Q: What does DFT (PBEsol) give for orthorhombic Ti3Ni4Ge2Sn2 (Immm, orthorhombic)?
A: The cell volume per atom is 15 Å^3/atom.

Q: What does DFT (r2SCAN) give for the point defect Si_N in tetragonal InBN2 (I-42d, tetragonal) (1 out of 16)?
A: The unit-cell parameter a is 4.551 Å, the c is 7.852 Å, the average bond length at the dopant site (2 nearest neighbors) is 1.966 Å and the relative change in volume per atom is 5.329 %.

Q: What does DFT (r2SCAN) give for the (100) surface of BaMgAu2Zn (I-4m2) (8.7 Å film)?
A: The surface formation energy is 0.8 J/m2.

Task: estimate the DFT (r2SCAN) result for trigonal Sc3Cu4Sn2 (P31m, trigonal).
Answer: unit-cell parameter a 6.655 Å and c 4.176 Å

Q: What does DFT (r2SCAN) give for the point defect Mg_Ag (4-fold site) in tetragonal Ba2PdAg3Bi4 (P-4m2, tetragonal) (x_Mg = 16.7%) (remark: doubtful)?
A: The D(E) averaged from about 0.4 eV below to about 0.4 eV above EF is 0.347 states/eV per atom.

Task: estimate the DFT (r2SCAN) result for the point defect H_i^0 in tetragonal GaBP2 (P-4m2, tetragonal) (32-atom supercell).
Answer: largest displacement of a host atom 0.630 Å

Task: estimate the DFT (LDA) result for cubic PdTl2Cl6 (111) (Fm-3m, cubic) (11.2 Å thick).
Answer: calculated smallest direct gap 1.366 eV

Q: What does WC give for tetragonal Sc7MoN8 (P4/mmm, tetragonal) (long dopant–dopant distance)?
A: The D(E) averaged from about 0.4 eV below to about 0.4 eV above EF is 0.204 states/eV per atom.